Calculated properties

[PBE] tetragonal SrTiO₃, neutral V(Ti) center, 30-atom cell (remark: doubtful: the moment doesn't fit the electron count, so bands are partly filled on this k-mesh): net spin moment of the cell = 3.749 μB, largest spin moment on one atom = 0.457 μB
[RPBE] CrAu₄ (I4/m), (110) face, 9.2 Å film: net moment = 0.84 μB/atom